DFT results

iron (Fe) (space group Im-3m, cubic), (110) cleavage through a layer of interstitial H, 4.55 H per nm² or 1 per 4 primitive cells of the plane, neutral cell, cut between atomic planes 1.97 Å apart, with H on the relaxed surface after cleaving by GGA-PBEsol → QTAIM atomic charge q(H) -0.34 e, d_min(H-Fe) 1.763 Å, H height above the topmost host atom 0.94 Å, H magnetic moment 0.02 μB
interstitial H in amorphous In-Hf-Zn oxide (In:Hf:Zn = 3:1:2), charge 0, with H bonded to Zn at 1.76 Å, Hf at 2.34 Å, Hf at 2.37 Å, and 2.04 Å from the nearest O by r²SCAN (remark: a learned potential made the glass) → QTAIM charge of H -0.21 e